First-principles data

We ran MACE-MPA-0 (machine-learned potential) on ZrTiSi in Pnma (remark: without LO-TO splitting) and found that its highest optical phonon frequency at Γ is 339 1/cm. When C2H2N2S2 in Pbca (at 3 GPa) is calculated with r2SCAN+D3(BJ) (remark: doubtful: the cells may differ in a second way, such as a distortion that only some of them made, so their differences needn't come from the stated change; without LO-TO splitting), the highest optical phonon frequency at Γ is 3213 1/cm. When CsHgInCl6 in P312 is calculated with PBEsol (remark: without LO-TO splitting), the highest optical phonon frequency at Γ is 260 1/cm. We ran r2SCAN+rVV10 on C10HgMn2O10 in P-1 (remark: without LO-TO splitting) and found that its highest optical phonon frequency at Γ is 2130 1/cm. We ran HSE06 on rock-salt YN in Fm-3m (+1.6% (110) biaxial strain, out-of-plane dimension fixed) (remark: without LO-TO splitting) and found that its highest optical phonon frequency at Γ is 199 1/cm. We ran PET-MAD-S 1.6 (machine-learned potential) on ordered PbAs0.5P0.5 in Amm2 (remark: without LO-TO splitting) and found that its highest optical phonon frequency at Γ is 227 1/cm. When TiMo3N4 in P2/m is calculated with PET-MAD-S 1.6 (machine-learned potential) (remark: without LO-TO splitting), the highest optical phonon frequency at Γ is 538 1/cm. When BaCr2O5 in Pmmn is calculated with CHGNet 0.3.0 (machine-learned potential) (remark: without LO-TO splitting), the highest optical phonon frequency at Γ is 744 1/cm. We ran PBEsol on KTlBr2 in R-3m (remark: without LO-TO splitting) and found that its highest optical phonon frequency at Γ is 119 1/cm. We ran SevenNet-l3i5 (machine-learned potential) on Nb3WPt8 in Immm (remark: without LO-TO splitting) and found that its highest optical phonon frequency at Γ is 205 1/cm. We ran PET-OMat-S (machine-learned potential) on InGa6P7 in I-4m2 (remark: without LO-TO splitting) and found that its highest optical phonon frequency at Γ is 372 1/cm. We ran PET-OMat-S (machine-learned potential) on Au5Zn4Sn in P4/mmm (remark: without LO-TO splitting) and found that its highest optical phonon frequency at Γ is 147 1/cm. We ran PET-OMat-S (machine-learned potential) on Nb5MnPt4 in P4/mmm (remark: without LO-TO splitting) and found that its highest optical phonon frequency at Γ is 212 1/cm. We ran MACE-MPA-0 (machine-learned potential) on PdCd2 in C2/m (remark: without LO-TO splitting) and found that its highest optical phonon frequency at Γ is 150 1/cm. We ran PET-OMat-S (machine-learned potential) on MgHf4InC2 in P-6m2 (remark: without LO-TO splitting) and found that its highest optical phonon frequency at Γ is 595 1/cm. When SrAuSeF in P4/nmm is calculated with r²SCAN (remark: without LO-TO splitting), the highest optical phonon frequency at Γ is 285 1/cm. We ran MACE-MPA-0 (machine-learned potential) on Y3Co7Au2 in R-3m (remark: without LO-TO splitting) and found that its highest optical phonon frequency at Γ is 201 1/cm. When LiBGeS4 in I-4 is calculated with PBEsol (remark: without LO-TO splitting), the highest optical phonon frequency at Γ is 670 1/cm. When AgInCdSiSe4 in I-4 is calculated with PBEsol (remark: without LO-TO splitting), the highest optical phonon frequency at Γ is 228 1/cm. We ran PET-OMat-S (machine-learned potential) on Sn4PbAs2 in P1 (remark: without LO-TO splitting) and found that its highest optical phonon frequency at Γ is 202 1/cm. When NaHgS in C2/m is calculated with PBEsol (remark: without LO-TO splitting), the highest optical phonon frequency at Γ is 333 1/cm. When ordered PbTe0.5S0.5 in P4/mmm is calculated with LDA (remark: without LO-TO splitting), the highest optical phonon frequency at Γ is 97 1/cm. We ran HSE06+D3(BJ) on C5H8NO3PS in P21/c (remark: without LO-TO splitting) and found that its highest optical phonon frequency at Γ is 3248 1/cm. We ran HSE06 on PdAu6Sn in I4/mmm (remark: without LO-TO splitting) and found that its highest optical phonon frequency at Γ is 143 1/cm.